{"formula": "amorphous InGaZnO4 generated with a cooling rate of 3 K/ps", "case": "In atom (bonded to 6 O; 3.00 Å from the defect) at an O vacancy holding two H (charge +2; as one H on metal and a hydroxyl; the missing O was bonded to 2 In, 1 Ga and 1 Zn; nearest metals Ga at 1.9 Å, Zn at 2.1 Å, In at 2.3 Å, In at 2.5 Å and Zn at 3.3 Å)", "xc": "DFT (r2SCAN)", "remark": "not checked against measurements; a learned potential made the glass; without the cell's charged background, about 0.2 eV higher per unit of positive charge; with the core hole its sign may differ", "initial-state In 1s core-level binding energy shift relative to the In average in the defect-free film [eV]": 0.27, "change in the atom's initial-state In 1s binding energy on introducing the defect [eV]": -0.10}